Calculated properties

crystal & case & method & remark & result \\
\hline
Mo(110)-(2×1) with 0.5 ML of O in threefold hollow sites & C atom (in C8H21N2Si; bonded to N and 3 C; one of 2 alike) of reacted SiH2(NHtBu)2 (split into C8H21N2Si (on O) and H (on Mo)), coverage 0.55 per nm² & PBEsol ΔSCF on r²SCAN+rVV10 geometries & its lab check passed, but had no case like this; other products may be lower & C 1s core-level binding energy (CLBE, Fermi-level reference, aligned to one measured peak) 286.40 eV \\
amorphous SiO2 with 2.1 OSiMe3 and 2.1 OH per nm² & C atom (in C5H8O2; bonded to 2 C and O) of reacted acetylacetone (enol) (turned into C6H11O2 (with CH3 from the slab, on Si)), coverage 0.69 per nm² & r²SCAN ΔSCF on r²SCAN+rVV10 geometries & its lab check passed, but had no case like this; one small patch, and a learned potential made the glass; the surface is metastable, as it has a lower form; other products may be lower & binding energy Eb of the carbon 1s level with respect to the vacuum level of the surface without adsorbates (calibrated to one measured line) 291.05 eV \\
β-Si₃N₄(0001) termination carrying 6.0 NH₂ + 6.0 NH per nm² & C atom (in a molecule with no bond to the surface; bonded to H, 2 C and Ru; one of 5 alike) of intact adsorbed (2,4-dimethylpentadienyl)(ethylcyclopentadienyl)ruthenium, coverage 0.67 per nm² & r²SCAN ΔSCF on r²SCAN+rVV10 geometries & its lab check passed, but had no case like this & binding energy Eb of the carbon 1s level with respect to the vacuum level of the surface without adsorbates (calibrated to one measured line) 289.32 eV \\
Ru(0001)-(2×2) with 0.25 ML of O in hcp sites & C atom (bonded to F, and to 3 Ru of the surface) of intact adsorbed CF, coverage 0.99 per nm² & PBEsol ΔSCF on r²SCAN+rVV10 geometries & its lab check passed, but had no case like this; at best metastable, as a reacted form is lower & C 1s core-level binding energy (CLBE, Fermi-level reference, aligned to one measured peak) 285.17 eV \\
bare GaAs (110) substrate & C atom (bonded to 3 H and N; one of 6 alike) of intact adsorbed HfCp(NMe2)3, coverage 0.74 per nm² & HSE06 ΔSCF on r²SCAN+rVV10 geometries & its lab check passed, but had no case like this & binding energy Eb of the carbon 1s level with respect to the vacuum level of the surface without adsorbates (calibrated to one measured line) 290.27 eV \\
Si(100)-(2×1), with one OH and one H on each dimer, and every OH on the same side of the row & C atom (in a molecule with no bond to the surface; bonded to H and 2 N; C-N 1.32 to 1.35 Å) of intact adsorbed 1,2,4-triazole, coverage 0.85 per nm² & r²SCAN ΔSCF on r²SCAN+rVV10 geometries & the surface is metastable, as it has a lower form & binding energy Eb of the carbon 1s level with respect to the vacuum level of the surface without adsorbates (calibrated to one measured line) 291.01 eV \\
Ir(111) with one fcc-bound O atom per four top-layer Ir atoms (2×2 periodicity) & C atom (bonded to 2 O and C) of intact adsorbed EtCOOH, coverage 0.98 per nm² & PBEsol ΔSCF on r²SCAN+rVV10 geometries & its lab check passed, but had no case like this; at best metastable, as a reacted form is lower & C 1s core-level binding energy (CLBE, Fermi-level reference, aligned to one measured peak) 287.54 eV \\
amorphous Al2O3 with 7.2 OH per nm² & C atom (bonded to 3 H and C; one of 9 alike) of intact adsorbed Ta(NtBu)(NEt2)3, coverage 0.45 per nm² & PBEsol ΔSCF on r²SCAN+rVV10 geometries & its lab check passed, but had no case like this; one small patch, and a learned potential made the glass; the surface is metastable, as it has a lower form; at best metastable, as a reacted form is lower & binding energy Eb of the carbon 1s level with respect to the vacuum level of the surface without adsorbates (calibrated to one measured line) 289.46 eV \\
adsorbate-free Al(111) & C atom (in C3H9Pt; bonded to 3 H and Pt; C-Pt 2.20 Å) of reacted Pt(MeCp)Me3 (split into C3H9Pt (on Al) and C6H7 (on Al)), coverage 0.91 per nm² & r²SCAN ΔSCF on r²SCAN+rVV10 geometries & its lab check passed, but had no case like this; other products may be lower & C 1s core-level binding energy (CLBE, Fermi-level reference, aligned to one measured peak) 283.84 eV \\
bare anatase TiO2(101) & C atom (in C4F6; bonded to F and 2 C; one of 2 alike) of reacted hexafluorobutadiene (rearranged), coverage 0.86 per nm² & HSE06 ΔSCF on r²SCAN+rVV10 geometries & its lab check passed, but had no case like this; other products may be lower & binding energy Eb of the carbon 1s level with respect to the vacuum level of the surface without adsorbates (calibrated to one measured line) 294.38 eV \\
bare GaN (101̄0) substrate & C atom (bonded to 3 H and O) of intact adsorbed MeOH, coverage 1.01 per nm² & HSE06 ΔSCF on r²SCAN+rVV10 geometries & its lab check passed, but had no case like this; at best metastable, as a reacted form is lower & binding energy Eb of the carbon 1s level with respect to the vacuum level of the surface without adsorbates (calibrated to one measured line) 292.22 eV \\
amorphous InGaZnO₄ surface with OH at an areal density of 6.9 nm⁻² & C atom (in C6H16HfN2; bonded to 2 H, N and C; one of 2 alike) of the adsorbed product of the step O-H* + O-Hf(NEtMe)3* → (O)2Hf(NEtMe)2* + HNEtMe (earlier: Hf(NEtMe)4 binds at O-H and loses NEtMe as HNEtMe), coverage 0.86 per nm² & r²SCAN ΔSCF on r²SCAN+rVV10 geometries & its lab check passed, but had no case like this; one small patch, and a learned potential made the glass; the surface is metastable, as it has a lower form; the product may have lower forms & binding energy Eb of the carbon 1s level with respect to the vacuum level of the surface without adsorbates (calibrated to one measured line) 290.60 eV \\
adsorbate-free Pt(111) & C atom (in C6H14NSi; bonded to H, N and 2 C; one of 2 alike) of reacted SiH3(NiPr2) (split into C6H14NSi (on Pt) and 3 × H (on Pt)), coverage 0.94 per nm² & RPBE ΔSCF on r²SCAN+rVV10 geometries & its lab check passed, but had no case like this; other products may be lower; a charge-transfer final state, so the main line may lie higher & C 1s core-level binding energy (CLBE, Fermi-level reference, aligned to one measured peak) 285.69 eV \\
adsorbate-free W(110) & C atom (bonded to 3 H and C; 2.8 Å above the adsorbate-free surface's top heavy atom) of intact adsorbed ZnEt2, coverage 0.88 per nm² & r²SCAN ΔSCF on r²SCAN+rVV10 geometries & its lab check passed, but had no case like this; at best metastable, as a reacted form is lower & C 1s core-level binding energy (CLBE, Fermi-level reference, aligned to one measured peak) 284.38 eV \\
clean (1̄11)-oriented monoclinic ZrO₂ surface & C atom (bonded to H and 2 C, and to Zr of the surface; one of 3 alike) of intact adsorbed MgCp2, coverage 0.75 per nm² & r²SCAN ΔSCF on r²SCAN+rVV10 geometries & its lab check passed, but had no case like this; partly dissociated, with a bond stretched by over 18% & binding energy Eb of the carbon 1s level with respect to the vacuum level of the surface without adsorbates (calibrated to one measured line) 288.95 eV \\
bare C54-phase TiSi₂(001) & C atom (bonded to 3 H and B) of intact adsorbed BMe3, coverage 0.64 per nm² & PBEsol ΔSCF on r²SCAN+rVV10 geometries & its lab check passed, but had no case like this; the thin slab distorts; the surface is metastable, as it has a lower form; a bond of the surface opens & C 1s core-level binding energy (CLBE, Fermi-level reference, aligned to one measured peak) 284.08 eV \\
hydroxylated m-HfO₂(1̄11) slab with 2.3 singly coordinated and 2.3 bridge-bonded OH groups per nm² of surface & C atom (in C10H24N3W; bonded to 3 H and N; one of 2 alike) of the adsorbed product of the step O-H* + W(NtBu)2(NMe2)2 → O-W(NtBu)2(NMe2)* + HNMe2, coverage 0.76 per nm² & HSE06 ΔSCF on r²SCAN+rVV10 geometries & its lab check passed, but had no case like this; the product may have lower forms & binding energy Eb of the carbon 1s level with respect to the vacuum level of the surface without adsorbates (calibrated to one measured line) 290.05 eV \\
bare 4H-SiC(112̄0) & surface C atom (bonded to 3 Si, and to C of the adsorbate; 0.1 Å above the adsorbate-free surface's top heavy atom) beside intact adsorbed aniline, coverage 0.93 per nm² & r²SCAN ΔSCF on r²SCAN+rVV10 geometries & - & binding energy Eb of the carbon 1s level with respect to the vacuum level of the surface without adsorbates (calibrated to one measured line) 289.25 eV; C 1s CLS relative to the substrate component 1.44 eV; initial-state contribution to the C 1s core-level shift relative to the substrate peak 1.52 eV; C 1s final-state shift vs. the substrate line -0.08 eV \\
bare Cu₂O (111) substrate & C atom (in CH3; bonded to 3 H, and to O of the surface) of reacted AlMe2(OiPr) (split into C4H10AlO (on Cu and O) and CH3 (on O)), coverage 0.81 per nm² & HSE06 ΔSCF on r²SCAN+rVV10 geometries & its lab check passed, but had no case like this; another termination may be more stable; the surface is metastable, as it has a lower form; includes a rearrangement of the slab; other products may be lower; less sure, as electrons probably drifted into a level that the hole pulls down & binding energy Eb of the carbon 1s level with respect to the vacuum level of the surface without adsorbates (calibrated to one measured line) 291.47 eV \\
bare rutile SnO2(110) & C atom (in C2H6N; bonded to 3 H and N; one of 2 alike) of reacted HfCp(NMe2)3 (split into C9H17HfN2 (on O) and C2H6N (on Sn)), coverage 0.78 per nm² & r²SCAN ΔSCF on r²SCAN+rVV10 geometries & its lab check passed, but had no case like this; other products may be lower & binding energy Eb of the carbon 1s level with respect to the vacuum level of the surface without adsorbates (calibrated to one measured line) 290.98 eV \\
bare InP(110) & C atom (in C2H5Zn; bonded to 2 H, C and Zn) of the adsorbed product of the step ZnEt2 → ZnEt* + Et*, coverage 0.68 per nm² & r²SCAN ΔSCF on r²SCAN+rVV10 geometries & its lab check passed, but had no case like this; the product may have lower forms & binding energy Eb of the carbon 1s level with respect to the vacuum level of the surface without adsorbates (calibrated to one measured line) 288.84 eV \\
bare Rh(111) & C atom (bonded to 3 H and N; one of 3 alike) of intact adsorbed AlH3(NMe3), coverage 1.01 per nm² & r²SCAN ΔSCF on r²SCAN+rVV10 geometries & its lab check passed, but had no case like this; partly dissociated, with a bond stretched by over 18%; the hole is probably overscreened in this small cell; a charge-transfer final state, so the main line may lie higher & C 1s core-level binding energy (CLBE, Fermi-level reference, aligned to one measured peak) 287.61 eV \\
hydroxylated wurtzite ZnO(0001), with 5.6 bridging OH per nm² & C atom (bonded to 3 H and N; one of 2 alike) of intact adsorbed SiMe3(NMe2), coverage 0.92 per nm² & PBEsol ΔSCF on r²SCAN+rVV10 geometries & its lab check passed, but had no case like this; the slab has an unscreened polarization field; the slab's own field lowers the top's lines by roughly 0.2 eV against the substrate's; a bond of the surface opens & binding energy Eb of the carbon 1s level with respect to the vacuum level of the surface without adsorbates (calibrated to one measured line) 289.22 eV \\
hydrogen-free diamond(100) (2×1) symmetric-dimer surface & surface C atom (bonded to H and 3 C; 0.1 Å above the adsorbate-free surface's top heavy atom) beside reacted acetic acid (split into C2H3O2 (on C) and H (on C)), coverage 0.99 per nm² & PBEsol ΔSCF on r²SCAN+rVV10 geometries & other products may be lower & binding energy Eb of the carbon 1s level with respect to the vacuum level of the surface without adsorbates (calibrated to one measured line) 290.33 eV; C 1s CLS relative to the substrate component -0.73 eV \\